Computed values

an isolated neutral Hf–W atom pair (lowest state identified, atoms colliding head-on, vs. initial relative kinetic energy) was studied in scalar-relativistic LDA (remark: not checked against measurements), where its distance of closest approach (at 300 eV) equals 0.967 Å, its distance of closest approach (at 1000 eV) equals 0.749 Å and its distance of closest approach (at 3000 eV) equals 0.573 Å.